Simulation summary

At the hybrid DFT (HSE06) level, the point defect Nb<sub>V</sub> in Mo<sub>3</sub>V (space group Fm-3m) (site fraction 1/8) shows a density of states within about 0.4 eV of the Fermi level of 0.414 states/eV per atom. According to BLYP, the point defect Mo<sub>Cu</sub> (site 1 of 2) in Cu<sub>3</sub>SbSe<sub>4</sub> (space group I-42m) (x_Mo = 6.67%) has a density of states within about 0.4 eV of the Fermi level of 0.405 states/eV per atom. According to hybrid DFT (HSE06), Fe<sub>2</sub>RuCa<sub>2</sub>BaO<sub>9</sub> (space group P3m1) has a density of states within about 0.4 eV of the Fermi level of 0.073 states/eV per atom, a spin polarisation near the Fermi level of 93.43 % and a largest spin moment on one atom of 3.897 μB. According to OFR2, Pt<sub>2</sub>Mo<sub>2</sub>Ti<sub>3</sub>Ta (space group I4mm) has a density of states within about 0.4 eV of the Fermi level of 0.672 states/eV per atom. According to SCAN+rVV10, the neutral point defect In<sub>i</sub> in Ga<sub>3</sub>In<sub>3</sub>AsSb<sub>5</sub> (space group Cm) (periodic cell with 36 atoms) has a density of states within about 0.4 eV of the Fermi level of 0.126 states/eV per atom. According to mBEEF, Ba2IrO4 (space group I4/mmm) has a density of states within about 0.4 eV of the Fermi level of 0.476 states/eV per atom. According to r²SCAN+SOC, a neutral La vacancy (site 1 of 4) in CaLa9Y2 (space group P4/mmm) (24-atom cell) has a density of states within about 0.4 eV of the Fermi level of 1.493 states/eV per atom. According to MVS, Ga substituting for Mg in Mg2VO4 (space group Fd-3m) (1 in 8) has a density of states within about 0.4 eV of the Fermi level of 0.363 states/eV per atom, a spin polarisation near the Fermi level of 100 %, a net spin moment of the cell of 5.001 μB and a largest spin moment on one atom of 1.277 μB. At the hybrid DFT (HSE06) level, the point defect Ag<sub>Mg</sub> in PdYMg (space group P-62m) (site fraction 1/9) shows a density of states within about 0.4 eV of the Fermi level of 0.609 states/eV per atom. At the DFT (r2SCAN) level, Al<sub>4</sub>Co<sub>6</sub>Rh<sub>3</sub>Ag<sub>3</sub> (space group Cm) shows a density of states within about 0.4 eV of the Fermi level of 0.539 states/eV per atom, a spin polarisation near the Fermi level of -44.44 % and a largest spin moment on one atom of 2.047 μB. According to DFT (r2SCAN), a neutral Sc vacancy in ScZrP2 (space group R-3m) (52-atom cell) has a density of states within about 0.4 eV of the Fermi level of 0.308 states/eV per atom. According to DFT (PBEsol), the neutral point defect O<sub>i</sub> in GaCuTa<sub>4</sub> (space group P4/mcc) (periodic cell with 24 atoms) has a density of states within about 0.4 eV of the Fermi level of 0.654 states/eV per atom. At the r²SCAN+SOC level, AlB2-type niobium diboride shows a density of states within about 0.4 eV of the Fermi level of 0.306 states/eV per atom. According to TM, the neutral point defect H<sub>i</sub> in Al<sub>5</sub>Ti (space group Cmmm) (periodic cell with 36 atoms) has a density of states within about 0.4 eV of the Fermi level of 0.563 states/eV per atom. At the DFT (PBEsol) level, the neutral point defect Vac<sub>Ti</sub> in ZnNbTi<sub>2</sub> (space group P4/mmm) (periodic cell with 32 atoms) shows a density of states within about 0.4 eV of the Fermi level of 1.070 states/eV per atom. According to hybrid DFT (HSE06), Hf substituting for Ba in BaLaTi2O5 (space group P4/mmm) (1 in 4) has a density of states within about 0.4 eV of the Fermi level of 0.324 states/eV per atom. According to optB88-vdW, L12 Rh<sub>3</sub>Ta has a density of states within about 0.4 eV of the Fermi level of 0.602 states/eV per atom. According to DFT (PBEsol), the point defect Bi<sub>Au</sub> in AlAgAu<sub>2</sub>Te<sub>4</sub> (space group I-42m) (site fraction 1/8) has a density of states within about 0.4 eV of the Fermi level of 0.473 states/eV per atom. At the BEEF-vdW level, Co<sub>2</sub>Ag<sub>3</sub>CuCa<sub>4</sub>O<sub>4</sub>S<sub>4</sub> (space group C222) (remark: doubtful: the average over energy may be far from the value at the Fermi level itself, and can even change the other way) shows a density of states within about 0.4 eV of the Fermi level of 0.412 states/eV per atom. According to DFT (LDA), the neutral point defect Vac<sub>Sn</sub> in SnAg<sub>7</sub> (space group Fm-3m) (periodic cell with 32 atoms) has a density of states within about 0.4 eV of the Fermi level of 0.295 states/eV per atom. According to hybrid DFT (HSE06), the point defect Cu<sub>Pd</sub> in Pd<sub>3</sub>Mg<sub>4</sub> (space group R-3) (site fraction 1/12) (remark: doubtful) has a density of states within about 0.4 eV of the Fermi level of 0.321 states/eV per atom. At the rev-vdW-DF2 level, the point defect Sb<sub>Ir</sub> in yttrium iridate (space group Fd-3m) (site fraction 1/8) shows a density of states within about 0.4 eV of the Fermi level of 0.376 states/eV per atom. At the DFT (PBEsol) level, the point defect Se<sub>S</sub> (next to 1 Ca and 3 Mo) in Chevrel phase Mo<sub>6</sub>CaS<sub>8</sub> (site fraction 1/16) shows a density of states within about 0.4 eV of the Fermi level of 0.521 states/eV per atom. At the DFT (PBEsol) level, Zn<sub>2</sub>PdAg<sub>3</sub>Ca<sub>4</sub> (space group C2) shows a density of states within about 0.4 eV of the Fermi level of 0.537 states/eV per atom and an energy of mixing from Ca2Pd2Zn and Ca2Ag2Zn in the Immm structure of 4.47 meV/atom.